| crystal | space group | functional | result |
|---|---|---|---|
| ordered ScTe0.75Se0.25 | C2/m | r²SCAN | mean Te–neighbor distance (6 nearest neighbors) 2.946 angstrom; mean Se–neighbor distance (6 nearest neighbors) 2.788 angstrom |
| AgZn2GaTe4 | Pm | PET-MAD-S 1.6 (machine-learned potential) | Debye characteristic temperature from elastic data 186.2 K |